First-principles data

PBEsol run on Co8Ag (I4/mmm) finished: calculated density = 9.471 g cm⁻³, average nearest-neighbor distance = 2.378 Å, unit-cell edge length a = 8.777 Å, lattice parameter c = 2.637 Å, average nearest-neighbor distance at the 10-coordinate Co site = 2.482 Å
HSE06 run on KLiCdSe2 (C2/m) finished: calculated density = 3.718 g cm⁻³, average nearest-neighbor distance = 2.732 Å, unit-cell edge length a = 13.87 Å, unit-cell parameter b = 4.380 Å, lattice parameter c = 9.423 Å, lattice parameter β (conventional cell) = 98.94 degrees
r2SCAN run on Ba2Pb2As2O (I4/mmm) finished: calculated density = 6.916 g cm⁻³, average nearest-neighbor distance = 2.794 Å, unit-cell edge length a = 4.954 Å, lattice parameter c = 16.72 Å, average nearest-neighbor distance at the 2-coordinate Pb site = 2.477 Å
HSE06+D3 run on C8H7BrS2 (P-1) finished: calculated density = 1.800 g cm⁻³, average nearest-neighbor distance = 1.266 Å, unit-cell edge length a = 7.499 Å, unit-cell parameter b = 7.745 Å, lattice parameter c = 8.314 Å, d_avg (S site to first-shell neighbours) = 1.513 Å